compound  space group  case  theory  result
cubic WMoO$_{6}$ (tungsten molybdenum oxide)  Fm$\bar{3}$m  (001) biaxial strain, ε = +2%  PBEsol+U  volume 14.2 Å³ per atom
WSSe  -  sheet, +4% uniaxial strain along a shortest lattice vector, other dimensions held  HSE06@PBE  electron affinity 3.75 eV